Calculations on monoclinic (P21/c) Hf0.5Zr0.5O2 (clamped to the polar phase's (011) plane at -1% biaxial strain, in its own lowest orientation, one quasi-random Hf16Zr16O64 cell) with DFT-r2SCAN (remark: not checked against measurements) yield an energy difference from the polar Pca2_1 film, E − E_film(Pca2_1) of -0.8 meV per formula unit.
Calculations on an extra Ge atom in hydrogenated amorphous silicon carbide (SiC:H) with 42% H (charge 0, mean over cells) with HSE06 on r2SCAN geometries (remark: not checked against measurements; the glass is a bond-switching model; an electronic state is unsure) yield a barrier to diffuse 10 Å from its lowest-energy site of 3.44 eV.
Calculations on the etch step (*Si)2SiI2 + I(g) → (*Si)SiI3 + *Si• (I• breaking the Si-Si back bond; once the site has reacted with 1 HI) on (2×1)-reconstructed Si(100) carrying one H on every dimer atom (1.18 nm² slab cell) with HSE06-D3(BJ)//r2SCAN+rVV10 with a ωB97M-V cluster correction (remark: r2SCAN+rVV10 missed its lab check on barriers; a barrierless path may exist; a structure isn't fully relaxed; its electronic state is in doubt; semilocal DFT tends to lower or remove radicals' barriers; without the halogen atom's spin-orbit coupling) yield an ETS relative to the separated reactants of -0.12 eV.
Calculations on the etch step *TiF + HF(g) → *TiF-F + H (on 1 O) (HF splitting its H-F bond) on (110)-oriented rutile TiO2 whose fluorinated surface holds 5.2 terminal and 5.2 bridging F ligands per square nanometre (1.15 nm² slab cell) with RPBE//r2SCAN+rVV10 (remark: not checked against measurements; sensitive to the slab's thickness; the surface is metastable, as it has a lower form) yield an activation barrier relative to the adsorbed state of 1.19 eV, an ETS relative to the separated reactants of 1.23 eV, a barrier height for the reverse reaction of 0.26 eV and a highest overall barrier between any state and a later state on the energy profile of 1.23 eV.
With DFT-r2SCAN, we obtain for an O atom (bonded to 4 In; to 4 In and 1 Ga without the defect; 2.60 Å from the defect) at an O vacancy with one H 4.1 Å away (charge -1; as H on metal; the missing O was bonded to 1 In and 2 Ga; the metals nearest to the vacant site are In at 1.6 Å, In at 1.6 Å, In at 2.9 Å, In at 3.2 Å and Ga at 3.5 Å) in amorphous indium-gallium oxide (2:1 In:Ga) (remark: not checked against measurements; a learned potential made the glass; metals trap two of the electrons, and in HSE06 such forms are almost never as stable as charge +1; without the cell's charged background, about 0.2 eV higher per unit of positive charge; with the core hole its sign may differ) an initial-state oxygen 1s core-electron binding energy minus its mean value in the film without defects of -0.64 eV and a change in the atom's initial-state O 1s binding energy on introducing the defect of -0.22 eV.
With rev-vdW-DF2, we obtain for Al(dmap)Cl2 adsorbed on Al/Cu-terminated θ-CuAl2(101) (dmap: 1-dimethylamino-2-propoxide) a shortest Al-Cu distance (adsorbate Al, surface Cu) of 2.41 Å, a shortest bond between an Al atom of the adsorbate and an Al atom of the surface of 2.96 Å, a shortest O-Al distance (adsorbate O, surface Al) of 1.84 Å, a shortest Cl-Al distance (adsorbate Cl, surface Al) of 2.29 Å, a length of the longest C-C bond within the adsorbed species of 1.53 Å and a d_Al–O of the adsorbed species of 1.92 Å.
With DFT-r2SCAN, we obtain for orthorhombic antipolar Hf0.5Zr0.5O2 (space group No. 61, Pbca) containing titanium on 12.5% of its cation sites (Hf14Zr14Ti4O64 SQS supercell, one configuration, matched to the polar phase's (001) plane at -2% biaxial strain, own lowest-energy orientation) (remark: not checked against measurements) an energy difference from the polar Pca2_1 film, E − E_film(Pca2_1) of -19.4 meV per formula unit.
Calculations on H_i near the Al2O3/In0.5Ga0.5As(110) interface (0.3 Å into the amorphous Al2O3 from interface 2, the lower (110) face of In0.5Ga0.5As against Al2O3, bonded to 1 As at charge +1, bonded to 1 As at charge -1) with DFT-r2SCAN (remark: one site in one model; one charge is only metastable; the glass itself may hold the carrier; includes a wider rearrangement of the stack; the same calculation in HSE06 missed its lab check) yield a 0/-1 CTL relative to the In0.5Ga0.5As VBM of 0.77 eV.